Relaxed structures from a DFT study of Co on Ga's site at the threading edge (a-type) dislocation in GaN (P63mc)

They can include metastable forms and reference structures, such as a clean host or a free molecule. Learned potentials proposed many of the starting structures, and made any amorphous part.

The defect in the dipole's cell (CoGa339N340, charge -1, net moment 2.9 μB), relaxed in r2SCAN:
680
Lattice="27.1054 0 -0.0001 1.511 27.6512 -0.0001 0 0 10.3674" pbc="T T T"
Ga 4.121 4.732 0
Ga 7.867 4.75 0
Ga 17.973 9.806 0.002
Ga 21.074 9.771 0.002
Ga 24.166 9.849 0.003
Ga 14.91 9.946 0.001
Ga 27.194 10.046 0.002
Ga 11.895 10.134 0.002
Ga 19.518 12.541 0.002
Ga 22.579 12.562 0.003
Ga 16.496 12.695 0.001
Ga 25.587 12.766 0.002
Ga 13.502 12.9 0.001
Ga 1.442 13.06 0.001
Ga 10.527 13.128 0.002
Ga 4.451 13.269 0.002
Ga 7.514 13.289 0.002
Ga 24.015 15.466 0.001
Ga 15.083 15.669 0.001
Ga 26.976 15.771 0.003
Ga 12.083 15.867 0.004
Ga 2.892 15.977 0.005
Ga 9.048 16.018 0.005
Ga 5.968 16.059 0.004
Ga 19.655 18.098 -0.001
Ga 16.744 18.421 0.004
Ga 25.318 18.481 0.008
Ga 13.71 18.609 0.004
Ga 1.263 18.687 0.006
Ga 10.628 18.749 0.005
Ga 4.373 18.798 0.005
Ga 7.507 18.818 0.004
Ga 18.895 21.104 0.025
Ga 23.175 21.131 0.006
Ga 15.595 21.286 -0.001
Ga 26.484 21.335 0.001
Ga 12.349 21.447 0.001
Ga 2.645 21.489 0.002
Ga 9.121 21.542 0.001
Ga 5.889 21.558 0.001
Ga 21.028 23.706 0.002
Ga 17.538 23.89 0.006
Ga 24.536 23.911 0.003
Ga 14.151 24.074 0
Ga 27.942 24.099 0
Ga 4.194 24.241 0
Ga 10.812 24.225 -0.001
Ga 7.507 24.283 0
Ga 15.944 26.659 0.001
Ga 26.136 26.663 0.001
Ga 2.44 26.84 0
Ga 12.557 26.836 0
N 17.976 9.814 1.947
N 21.077 9.777 1.946
N 24.171 9.857 1.946
N 14.905 9.957 1.949
N 11.877 10.15 1.947
N 27.21 10.058 1.945
N 3.034 10.38 1.926
N 8.942 10.422 1.927
N 5.987 10.654 1.903
N 19.525 12.553 1.937
N 22.575 12.574 1.937
N 16.503 12.705 1.943
N 25.579 12.78 1.942
N 13.509 12.92 1.946
N 1.433 13.072 1.94
N 10.532 13.14 1.941
N 4.436 13.297 1.933
N 7.525 13.318 1.933
N 21.039 15.269 1.917
N 18.048 15.423 1.931
N 24.013 15.479 1.933
N 15.086 15.688 1.945
N 26.967 15.788 1.944
N 12.089 15.884 1.945
N 2.882 15.994 1.943
N 9.057 16.034 1.944
N 5.967 16.072 1.943
N 19.6 18.083 1.896
N 22.455 18.13 1.907
N 16.706 18.442 1.941
N 25.343 18.501 1.943
N 13.693 18.623 1.947
N 1.272 18.697 1.946
N 4.377 18.802 1.948
N 7.509 18.821 1.949
N 10.626 18.758 1.948
N 18.682 21.159 1.929
N 19.521 1.534 1.963
N 16.191 1.591 1.964
N 22.858 1.576 1.964
N 12.818 1.747 1.964
N 26.248 1.724 1.963
N 2.558 1.908 1.966
N 9.423 1.924 1.966
N 5.995 2.086 1.973
N 17.881 4.281 1.959
N 21.165 4.266 1.959
N 24.473 4.336 1.96
N 14.585 4.374 1.961
N 0.729 4.495 1.963
N 11.243 4.538 1.964
N 4.166 4.708 1.971
N 7.82 4.728 1.972
N 19.523 7.01 1.954
N 22.734 7.031 1.954
N 16.321 7.076 1.955
N 25.955 7.146 1.955
N 13.12 7.216 1.956
N 2.091 7.364 1.953
N 9.892 7.417 1.954
N 5.211 7.799 1.953
N 6.78 7.81 1.954
N 23.316 21.135 1.952
N 15.524 21.294 1.951
N 26.529 21.333 1.953
N 12.329 21.444 1.954
N 2.659 21.479 1.955
N 5.893 21.548 1.955
N 9.117 21.535 1.955
N 21.035 23.651 1.981
N 17.522 23.884 1.97
N 24.541 23.882 1.969
N 14.144 24.057 1.961
N 27.946 24.073 1.962
N 4.194 24.218 1.961
N 10.812 24.207 1.961
N 7.507 24.265 1.961
N 19.351 26.466 1.969
N 22.715 26.464 1.969
N 15.942 26.637 1.965
N 26.136 26.63 1.965
N 2.439 26.809 1.963
N 12.557 26.812 1.963
N 5.83 26.964 1.966
N 9.181 26.965 1.966
Ga 17.849 0.676 2.591
Ga 21.193 0.674 2.591
Ga 14.472 0.826 2.592
Ga 24.583 0.82 2.591
Ga 0.886 0.997 2.592
Ga 11.086 1.002 2.592
Ga 4.307 1.169 2.59
Ga 7.681 1.171 2.59
Ga 16.216 3.438 2.591
Ga 19.52 3.381 2.591
Ga 22.831 3.422 2.591
Ga 12.881 3.587 2.591
Ga 26.185 3.562 2.591
Ga 2.482 3.749 2.595
Ga 9.499 3.768 2.595
Ga 5.995 3.965 2.596
Ga 17.907 6.122 2.592
Ga 21.135 6.106 2.592
Ga 14.684 6.217 2.592
Ga 24.374 6.175 2.592
Ga 0.529 6.33 2.591
Ga 11.448 6.377 2.591
Ga 3.818 6.53 2.592
Ga 8.175 6.552 2.594
Ga 19.518 8.846 2.595
Ga 16.399 8.915 2.596
Ga 22.65 8.866 2.595
Ga 25.758 8.979 2.597
Ga 13.322 9.059 2.596
Ga 1.7 9.187 2.598
Ga 10.291 9.248 2.597
Ga 4.61 9.555 2.591
Ga 7.377 9.572 2.591
Ga 17.976 11.645 2.595
Ga 21.057 11.603 2.594
Ga 24.133 11.686 2.596
Ga 14.944 11.8 2.595
Ga 27.15 11.899 2.594
Ga 11.946 12.001 2.594
Ga 3.006 12.2 2.594
Ga 8.972 12.243 2.594
Ga 5.987 12.409 2.594
Ga 19.508 14.367 2.59
Ga 22.576 14.387 2.592
Ga 16.498 14.539 2.592
Ga 25.577 14.612 2.592
Ga 13.526 14.77 2.593
Ga 1.433 14.903 2.594
Ga 10.531 14.973 2.594
Ga 4.444 15.102 2.596
Ga 7.506 15.123 2.596
Ga 21.029 17.058 2.573
Ga 18.07 17.247 2.579
Ga 23.996 17.296 2.588
Ga 15.142 17.538 2.592
Ga 26.922 17.625 2.596
Ga 12.122 17.723 2.594
Ga 2.852 17.818 2.596
Ga 5.949 17.894 2.595
Ga 9.054 17.859 2.595
Ga 22.007 19.887 2.55
Ga 17.038 20.272 2.577
Ga 25.012 20.313 2.584
Ga 13.881 20.455 2.586
Ga 28.193 20.52 2.588
Ga 4.296 20.631 2.59
Ga 10.7 20.59 2.59
Ga 7.503 20.652 2.591
Ga 19.186 22.907 2.591
Ga 22.876 22.936 2.597
Ga 15.777 23.12 2.585
Ga 26.304 23.155 2.589
Ga 2.555 23.31 2.589
Ga 12.44 23.278 2.588
Ga 5.862 23.384 2.59
Ga 9.147 23.371 2.59
Ga 21.03 25.552 2.589
Ga 17.603 25.717 2.59
Ga 24.465 25.724 2.59
Ga 14.21 25.894 2.59
Ga 27.881 25.908 2.591
Ga 4.165 26.06 2.59
Ga 7.506 26.11 2.59
Ga 10.839 26.05 2.59
Co 19.729 19.811 2.718
N 17.911 6.129 4.546
N 21.128 6.115 4.546
N 14.709 6.219 4.545
N 24.349 6.182 4.544
N 0.448 6.324 4.541
N 11.533 6.367 4.542
N 3.561 6.492 4.522
N 8.437 6.513 4.523
N 19.515 8.843 4.539
N 16.402 8.907 4.539
N 22.644 8.863 4.539
N 13.34 9.044 4.538
N 25.742 8.969 4.537
N 1.662 9.169 4.533
N 10.333 9.226 4.534
N 4.538 9.541 4.504
N 7.453 9.558 4.504
N 17.967 11.631 4.534
N 21.056 11.593 4.533
N 24.141 11.672 4.534
N 14.938 11.784 4.537
N 27.158 11.882 4.535
N 11.942 11.981 4.538
N 3.003 12.195 4.526
N 8.979 12.237 4.527
N 5.988 12.374 4.515
N 19.5 14.346 4.521
N 22.59 14.366 4.523
N 16.494 14.526 4.531
N 25.591 14.596 4.53
N 13.518 14.749 4.538
N 1.442 14.891 4.534
N 10.524 14.96 4.536
N 4.451 15.085 4.531
N 7.5 15.106 4.531
N 21.046 17.01 4.492
N 18.088 17.242 4.512
N 23.996 17.284 4.515
N 15.153 17.518 4.538
N 26.918 17.612 4.538
N 12.124 17.71 4.541
N 2.853 17.807 4.539
N 9.05 17.849 4.54
N 5.947 17.886 4.539
N 21.858 19.87 4.544
N 17.135 20.253 4.545
N 24.934 20.306 4.542
N 13.911 20.451 4.548
N 28.172 20.521 4.546
N 4.29 20.634 4.547
N 10.706 20.589 4.547
N 7.502 20.655 4.547
N 17.846 0.7 4.558
N 21.196 0.701 4.558
N 14.472 0.851 4.555
N 24.584 0.852 4.555
N 0.885 1.028 4.556
N 11.086 1.027 4.557
N 4.312 1.202 4.561
N 7.677 1.202 4.561
N 19.519 3.399 4.552
N 22.829 3.444 4.552
N 16.217 3.456 4.552
N 12.889 3.604 4.553
N 26.176 3.584 4.552
N 2.468 3.765 4.559
N 9.514 3.78 4.56
N 5.996 4.027 4.572
N 20.278 19.866 4.564
N 19.213 22.944 4.566
N 22.859 22.96 4.568
N 15.787 23.129 4.556
N 26.294 23.17 4.557
N 2.552 23.328 4.553
N 12.442 23.291 4.553
N 5.861 23.398 4.551
N 9.146 23.384 4.552
N 21.032 25.581 4.566
N 17.605 25.742 4.559
N 24.466 25.756 4.557
N 14.21 25.917 4.555
N 27.881 25.938 4.555
N 4.168 26.088 4.556
N 7.506 26.131 4.555
N 10.835 26.074 4.556
Ga 4.884 7.715 5.087
Ga 7.111 7.731 5.088
Ga 16.188 1.613 5.182
Ga 19.52 1.554 5.182
Ga 22.859 1.603 5.182
Ga 12.82 1.768 5.182
Ga 26.247 1.752 5.182
Ga 2.555 1.933 5.182
Ga 9.427 1.945 5.182
Ga 5.995 2.12 5.179
Ga 17.881 4.292 5.181
Ga 21.162 4.28 5.181
Ga 14.591 4.385 5.179
Ga 24.465 4.352 5.18
Ga 0.71 4.507 5.177
Ga 11.263 4.544 5.177
Ga 4.121 4.732 5.183
Ga 7.867 4.75 5.184
Ga 19.522 7.012 5.183
Ga 22.72 7.034 5.182
Ga 16.333 7.075 5.182
Ga 25.911 7.145 5.18
Ga 13.166 7.211 5.179
Ga 1.946 7.351 5.18
Ga 10.042 7.402 5.18
Ga 17.973 9.807 5.186
Ga 21.074 9.771 5.186
Ga 24.166 9.849 5.187
Ga 14.91 9.946 5.185
Ga 27.195 10.046 5.186
Ga 11.895 10.134 5.185
Ga 3.012 10.377 5.181
Ga 8.969 10.418 5.181
Ga 5.989 10.576 5.17
Ga 19.518 12.542 5.186
Ga 22.58 12.562 5.188
Ga 16.496 12.695 5.185
Ga 25.588 12.765 5.185
Ga 13.502 12.9 5.185
Ga 1.443 13.06 5.185
Ga 10.527 13.128 5.186
Ga 4.451 13.268 5.185
Ga 7.514 13.289 5.185
Ga 21.038 15.253 5.184
Ga 18.054 15.423 5.182
Ga 24.019 15.464 5.185
Ga 15.082 15.669 5.185
Ga 26.978 15.771 5.186
Ga 12.083 15.867 5.187
Ga 2.893 15.977 5.188
Ga 9.048 16.018 5.188
Ga 5.968 16.059 5.188
Ga 19.652 18.091 5.177
Ga 22.426 18.102 5.187
Ga 16.741 18.421 5.185
Ga 25.325 18.482 5.191
Ga 13.708 18.609 5.188
Ga 1.266 18.687 5.189
Ga 10.628 18.749 5.188
Ga 4.375 18.798 5.188
Ga 7.507 18.818 5.188
Ga 18.852 21.119 5.172
Ga 23.23 21.145 5.189
Ga 15.582 21.289 5.183
Ga 26.495 21.335 5.182
Ga 12.346 21.448 5.183
Ga 2.649 21.489 5.184
Ga 9.12 21.542 5.184
Ga 5.89 21.558 5.184
Ga 21.03 23.702 5.194
Ga 17.532 23.898 5.187
Ga 24.541 23.919 5.19
Ga 14.149 24.076 5.183
Ga 27.944 24.101 5.185
Ga 4.195 24.242 5.183
Ga 10.812 24.226 5.183
Ga 7.507 24.284 5.183
Ga 19.346 26.495 5.182
Ga 22.718 26.496 5.183
Ga 15.943 26.661 5.184
Ga 26.137 26.665 5.184
Ga 2.44 26.841 5.183
Ga 12.556 26.837 5.183
Ga 5.834 26.992 5.182
Ga 9.177 26.99 5.182
N 19.521 1.534 7.147
N 16.192 1.59 7.148
N 22.858 1.577 7.148
N 12.818 1.747 7.147
N 26.25 1.726 7.147
N 2.559 1.909 7.149
N 9.423 1.925 7.15
N 17.881 4.281 7.143
N 21.164 4.266 7.143
N 24.472 4.337 7.144
N 14.586 4.374 7.144
N 0.729 4.496 7.146
N 11.243 4.538 7.147
N 19.523 7.011 7.138
N 22.733 7.032 7.138
N 16.322 7.077 7.139
N 25.955 7.146 7.139
N 13.12 7.216 7.14
N 2.092 7.363 7.137
N 9.892 7.417 7.138
N 5.211 7.799 7.137
N 6.78 7.81 7.137
N 17.976 9.816 7.131
N 21.077 9.779 7.13
N 24.17 9.859 7.13
N 14.905 9.958 7.132
N 11.877 10.149 7.13
N 27.21 10.056 7.128
N 3.034 10.379 7.11
N 8.942 10.422 7.11
N 5.987 10.653 7.087
N 19.526 12.559 7.121
N 22.573 12.58 7.121
N 16.503 12.706 7.126
N 25.581 12.777 7.125
N 13.509 12.919 7.13
N 1.435 13.07 7.123
N 10.533 13.14 7.125
N 4.437 13.296 7.116
N 7.526 13.318 7.117
N 21.037 15.289 7.102
N 18.048 15.428 7.115
N 24.022 15.471 7.117
N 15.085 15.687 7.128
N 26.971 15.785 7.127
N 12.089 15.883 7.129
N 2.884 15.993 7.126
N 9.058 16.034 7.127
N 5.969 16.071 7.127
N 19.575 18.105 7.087
N 22.488 18.123 7.094
N 16.698 18.442 7.123
N 25.361 18.5 7.127
N 13.688 18.623 7.13
N 1.282 18.697 7.13
N 4.381 18.802 7.132
N 7.51 18.822 7.132
N 10.625 18.758 7.132
N 18.594 21.154 7.105
N 23.468 21.178 7.118
N 15.498 21.299 7.135
N 26.574 21.34 7.135
N 12.32 21.446 7.137
N 2.674 21.482 7.137
N 5.897 21.549 7.138
N 9.116 21.536 7.138
N 14.139 24.06 7.145
N 27.953 24.079 7.145
N 4.197 24.221 7.144
N 10.81 24.208 7.144
N 7.507 24.266 7.144
N 15.941 26.637 7.149
N 26.14 26.636 7.148
N 2.441 26.812 7.147
N 12.556 26.813 7.147
N 5.83 26.965 7.149
N 9.181 26.966 7.149
N 5.995 2.086 7.156
N 4.166 4.708 7.155
N 7.82 4.728 7.156
N 21.034 23.641 7.167
N 17.515 23.885 7.152
N 24.556 23.901 7.154
N 19.35 26.463 7.153
N 22.715 26.464 7.153
Ga 19.916 19.933 7.669
Ga 22.144 19.952 7.67
Ga 17.85 0.674 7.774
Ga 21.192 0.674 7.774
Ga 14.472 0.826 7.776
Ga 24.585 0.823 7.775
Ga 0.887 0.999 7.776
Ga 11.085 1.002 7.776
Ga 4.308 1.17 7.774
Ga 7.681 1.171 7.773
Ga 16.216 3.438 7.775
Ga 19.52 3.381 7.775
Ga 22.831 3.422 7.775
Ga 12.881 3.588 7.775
Ga 26.185 3.564 7.775
Ga 2.483 3.749 7.779
Ga 9.499 3.768 7.779
Ga 5.995 3.965 7.78
Ga 17.907 6.122 7.776
Ga 21.135 6.106 7.776
Ga 14.684 6.217 7.775
Ga 24.374 6.175 7.776
Ga 0.529 6.331 7.775
Ga 11.449 6.378 7.775
Ga 3.818 6.53 7.776
Ga 8.175 6.552 7.777
Ga 19.519 8.847 7.779
Ga 16.4 8.916 7.779
Ga 22.65 8.867 7.779
Ga 25.758 8.98 7.78
Ga 13.323 9.059 7.78
Ga 1.7 9.187 7.782
Ga 10.291 9.248 7.781
Ga 4.61 9.554 7.775
Ga 7.378 9.571 7.775
Ga 17.978 11.648 7.778
Ga 21.057 11.606 7.778
Ga 24.132 11.689 7.779
Ga 14.944 11.801 7.779
Ga 27.152 11.897 7.778
Ga 11.946 12 7.778
Ga 3.007 12.199 7.778
Ga 8.973 12.243 7.778
Ga 5.987 12.409 7.778
Ga 19.511 14.375 7.774
Ga 22.574 14.395 7.775
Ga 16.499 14.54 7.776
Ga 25.582 14.607 7.777
Ga 13.526 14.769 7.777
Ga 1.436 14.901 7.778
Ga 10.53 14.972 7.778
Ga 4.445 15.101 7.78
Ga 7.507 15.122 7.78
Ga 21.035 17.086 7.756
Ga 18.059 17.249 7.77
Ga 24.013 17.288 7.774
Ga 15.136 17.535 7.776
Ga 26.934 17.622 7.779
Ga 12.119 17.722 7.777
Ga 2.858 17.816 7.78
Ga 5.951 17.893 7.779
Ga 9.054 17.859 7.779
Ga 16.993 20.266 7.776
Ga 25.076 20.317 7.781
Ga 13.866 20.456 7.773
Ga 28.216 20.521 7.774
Ga 4.304 20.631 7.775
Ga 10.696 20.59 7.774
Ga 7.504 20.652 7.775
Ga 19.162 22.912 7.777
Ga 22.902 22.936 7.777
Ga 15.768 23.121 7.77
Ga 26.313 23.159 7.77
Ga 2.559 23.312 7.772
Ga 12.437 23.279 7.772
Ga 5.864 23.385 7.774
Ga 9.146 23.372 7.773
Ga 21.031 25.547 7.772
Ga 17.601 25.718 7.776
Ga 24.47 25.733 7.776
Ga 14.208 25.895 7.775
Ga 27.883 25.912 7.775
Ga 4.166 26.062 7.774
Ga 7.506 26.111 7.773
Ga 10.839 26.051 7.774
N 17.846 0.7 9.741
N 21.196 0.701 9.741
N 14.472 0.85 9.739
N 24.583 0.851 9.739
N 0.885 1.027 9.74
N 11.087 1.026 9.74
N 4.312 1.202 9.745
N 7.677 1.202 9.745
N 19.519 3.399 9.736
N 22.829 3.444 9.736
N 16.217 3.456 9.736
N 12.889 3.603 9.736
N 26.176 3.584 9.736
N 2.468 3.765 9.743
N 9.514 3.78 9.744
N 17.911 6.128 9.729
N 21.128 6.115 9.729
N 14.709 6.218 9.728
N 24.349 6.182 9.728
N 0.448 6.324 9.725
N 11.533 6.366 9.726
N 3.561 6.492 9.706
N 8.437 6.513 9.707
N 19.515 8.843 9.723
N 16.402 8.907 9.723
N 22.644 8.862 9.722
N 13.34 9.044 9.722
N 25.742 8.969 9.721
N 1.662 9.169 9.717
N 10.333 9.226 9.718
N 4.538 9.541 9.687
N 7.453 9.558 9.688
N 17.967 11.63 9.717
N 21.056 11.592 9.717
N 24.141 11.672 9.717
N 14.938 11.784 9.72
N 27.157 11.883 9.719
N 11.942 11.981 9.722
N 3.002 12.195 9.71
N 8.979 12.237 9.71
N 5.988 12.374 9.698
N 19.499 14.344 9.704
N 22.589 14.366 9.705
N 16.494 14.527 9.714
N 25.588 14.597 9.716
N 13.519 14.749 9.722
N 1.441 14.891 9.718
N 10.524 14.961 9.72
N 4.451 15.085 9.715
N 7.5 15.106 9.715
N 21.039 17.006 9.669
N 18.089 17.243 9.698
N 23.988 17.286 9.703
N 15.154 17.518 9.722
N 26.914 17.613 9.722
N 12.124 17.71 9.725
N 2.851 17.808 9.723
N 9.05 17.849 9.724
N 5.947 17.886 9.723
N 20.247 19.848 9.703
N 21.808 19.861 9.719
N 17.152 20.25 9.734
N 24.916 20.306 9.741
N 13.915 20.451 9.734
N 28.166 20.521 9.734
N 4.288 20.634 9.732
N 10.708 20.589 9.732
N 7.502 20.655 9.731
N 19.219 22.936 9.744
N 22.854 22.955 9.749
N 15.79 23.127 9.739
N 26.292 23.169 9.739
N 2.551 23.328 9.737
N 12.443 23.291 9.737
N 5.861 23.398 9.735
N 9.146 23.384 9.735
N 21.032 25.584 9.748
N 17.607 25.737 9.743
N 24.465 25.753 9.744
N 14.21 25.916 9.74
N 27.88 25.937 9.739
N 4.168 26.088 9.74
N 7.506 26.131 9.739
N 10.835 26.074 9.74
N 5.996 4.027 9.756
Ga 4.884 7.715 10.271
Ga 7.11 7.731 10.272
Ga 16.188 1.613 10.366
Ga 19.52 1.554 10.366
Ga 22.859 1.603 10.366
Ga 12.82 1.767 10.366
Ga 26.246 1.751 10.366
Ga 2.554 1.932 10.366
Ga 9.428 1.944 10.366
Ga 5.995 2.119 10.363
Ga 17.881 4.292 10.365
Ga 21.162 4.279 10.365
Ga 14.591 4.385 10.363
Ga 24.465 4.352 10.364
Ga 0.71 4.506 10.361
Ga 11.263 4.544 10.361
Ga 19.521 7.012 10.366
Ga 22.72 7.034 10.366
Ga 16.333 7.075 10.365
Ga 25.911 7.145 10.364
Ga 13.166 7.211 10.363
Ga 1.946 7.351 10.364
Ga 10.042 7.402 10.364
Ga 3.012 10.377 10.365
Ga 8.969 10.418 10.365
Ga 5.989 10.576 10.354
Ga 21.037 15.253 10.364
Ga 18.055 15.424 10.366
Ga 22.408 18.11 10.357
Ga 19.345 26.495 10.366
Ga 22.717 26.497 10.366
Ga 5.834 26.991 10.366
Ga 9.177 26.99 10.365
